Calculated properties

formula & case & method & remark & local spin population from Voronoi analysis [electrons] \\
\hline
Si & platinum at a substitutional site (Pt$_{Si}$), charge -1, spin 1/2, about C1 symmetry, nucleus: Si with 4 Si at 2.35 to 2.36 Å, 3.73 Å from the atom with the most spin & PBEsol on HSE06 geometries & not the lowest state that a search found; the ground state is unsure & 0.027 \\